- tetragonal Li2NiSnO4 in I-4m2: hybrid DFT (HSE06) computed bandgap 3.54 eV
- tetragonal Pb2EuAtF5 in P4/nmm: hybrid DFT (HSE06) computed bandgap 1.51 eV
- hexagonal LaSc6Zr2 in P-6m2: DFT (r2SCAN) computed bandgap 0.00 eV
- Ba3MgGe2O8 in P-3m1: hybrid DFT (HSE06) computed bandgap 5.83 eV